First-principles data

Task: estimate the r2SCAN result for MgSi16O32 [P2/m].
Answer: electron density of states mass 1.4 m_e, effective density of conduction states at 300 K 4.3e+19 per cm³, distance to the next conduction band 0.22 eV, hole mass 23 m_e, hole density of states mass 9.3 m_e and effective density of valence states at 300 K 7.1e+20 per cm³

Task: estimate the r2SCAN+rVV10 result for C16H14N2O10 [P-1].
Answer: electron density of states mass 3.5 m_e, effective density of conduction states at 300 K 1.7e+20 per cm³, distance to the next conduction band 1.34 eV, hole mass 39 m_e, hole density of states mass 17 m_e and effective density of valence states at 300 K 1.7e+21 per cm³

Q: What does r2SCAN+rVV10 give for plutonium trichloride (PuCl3) [R-3]?
A: The electron density of states mass is 23 m_e, the effective density of conduction states at 300 K is 2.8e+21 per cm³, the distance to the next conduction band of its spin is 0.10 eV, the hole density of states mass is 31 m_e, the effective density of valence states at 300 K is 4.4e+21 per cm³ and the distance to the next valence band of its spin is 0.03 eV.

Q: What does r2SCAN give for CuScSe2 [Pnma]?
A: The electron density of states mass is 1.8 m_e, the effective density of conduction states at 300 K is 6.1e+19 per cm³, the distance to the next conduction band is 0.00 eV, the hole mass is 0.60 m_e, the hole density of states mass is 0.65 m_e and the effective density of valence states at 300 K is 1.3e+19 per cm³.

Q: What does r2SCAN+rVV10 give for RbHI [C2/m]?
A: The electron density of states mass is 0.89 m_e, the effective density of conduction states at 300 K is 2.1e+19 per cm³, the distance to the next conduction band is 0.86 eV, the hole mass is 2.2 m_e, the hole density of states mass is 2.7 m_e and the effective density of valence states at 300 K is 1.1e+20 per cm³.

Task: estimate the r2SCAN+U+rVV10 result for Rb2WBr2F4 [I4/mmm].
Answer: electron density of states mass 13 m_e, effective density of conduction states at 300 K 1.2e+21 per cm³, distance to the next conduction band of its spin 0.97 eV, hole mass 11 m_e, hole density of states mass 13 m_e and effective density of valence states at 300 K 1.2e+21 per cm³

Task: estimate the r2SCAN+rVV10 result for C9H8N2O7 [Fdd2].
Answer: electron density of states mass 10 m_e, effective density of conduction states at 300 K 8e+20 per cm³, distance to the next conduction band 0.00 eV, hole mass 16 m_e, hole density of states mass 15 m_e and effective density of valence states at 300 K 1.5e+21 per cm³

Task: estimate the r2SCAN result for Sn3Sr2O8 [C2/m].
Answer: electron density of states mass 0.37 m_e, effective density of conduction states at 300 K 5.7e+18 per cm³, distance to the next conduction band 3.47 eV, hole mass 5.1 m_e, hole density of states mass 9.9 m_e and effective density of valence states at 300 K 7.8e+20 per cm³